First-principles data

Ga2AlSb3 in P3m1 by DFT-LDA => calculated Eg (direct) 0.200 eV
AlB2N3 in P6_3/mmc, at 1.5 gigapascals by PBE0@PBE => calculated Eg (direct) 4.361 eV
Ba8NBi4F in C2/m by HSE06@PBE (remark: doubtful: the step to a band edge, which was taken from another method's bands, may not hold here) => calculated Eg (direct) 1.039 eV
GeSi5C6 in P3m1 by GW (G0W0 from PBEsol) => calculated Eg (direct) 4.008 eV
willemite-II trisilicon tetranitride in I-43d, +3.38% [001]/[110] shear strain by DFT (PBE) => calculated Eg (direct) 3.952 eV; vs lab value: unstrained Si3N4 (c (cubic), Fd-3m): band gap 4.8 eV
ordered Mo0.5W0.5O3 in P4mm by WC (remark: doubtful: the gap is so narrow that the bands may be crossed or inverted) => calculated Eg (direct) 0.032 eV
Ga2AlAs3 in P6_3mc by HSE06@PBE => calculated Eg (direct) 1.228 eV
PbCdSeTe in R3m by DFT (PBE) => calculated Eg (direct) 0.832 eV